Crystal & Symmetry & Method & Theoretical bandgap energy [eV] \\
\hline
ZnIn$_2$SeS$_2$ & P3m1 & HSE06 & 0.8 \\
K2PtH6 & Fm-3m & HSE06 & 5.0 \\
KBaTiTaO$_6$ & R3m & DD-RSH-CAM with spin-orbit coupling & 4.6 \\
LiMg$_2$AlS$_4$ & P3m1 & r2SCAN & 1.9 \\